DFT (r2SCAN) run on tetragonal LiMn2IrPt2 (space group P4/mmm, no. 123) finished: calculated band-gap energy = 0.0 eV